When monoclinic Zr2Ta2NbFe [C2/m] is calculated with MACE-MPA-0 (machine-learned potential), the transverse speed of sound in a polycrystal is 2.232 km/s and the elastic Debye temperature is 281.8 K.
When the (10-10) facet of hexagonal MoPt5 [P-62m] (16.6 Å thick layer) is calculated with r2SCAN+SOC, the density of states within about 0.2 eV of the Fermi level is 1.029 states/eV per atom.
We ran GGA-PBEsol on tetragonal ordered Mg0.2Cd0.8S [I-4m2] and found that its lowest optical phonon at the zone centre (negative if imaginary) is 42.20 cm⁻¹.
When orthorhombic AgAl [Pmmn] is calculated with r2SCAN meta-GGA, the calculated band gap is 0.00 eV.
When the (100) facet of tetragonal Pt8Ni [I4/mmm] (4.1 Å thick layer) is calculated with GGA-PBEsol (remark: doubtful), the density of states within about 0.2 eV of the Fermi level is 2.017 states/eV per atom and the spin polarisation near the Fermi level is -36.93 %.
We ran RS-DDH on tetragonal K2BeGeTe4 [I-4] and found that its calculated widest gap near the Fermi level is 1.915 eV and its calculated gap between filled and empty levels is 1.915 eV.
When a neutral O interstitial in CaIrCoSi2 [I-4m2] (25-atom cell) is calculated with r2SCAN meta-GGA, the largest shift of a host atom is 0.206 Å.
When trigonal CuPtF6 [P-31c] is calculated with PBEsol+DMFT, the largest lasting moment of a d shell in the paramagnet is 0.950 μB and the largest instantaneous moment of a d shell is 0.984 μB.